{"formula": "Fe-Ni-Pd compound Fe3Ni2Pd2", "sg": "Cmmm", "xc": "r2SCAN meta-GGA", "average QTAIM atomic volume of Fe [Å3]": 11.1, "average QTAIM atomic volume of Ni [Å3]": 11.7, "average QTAIM atomic volume of Pd [Å3]": 16.4}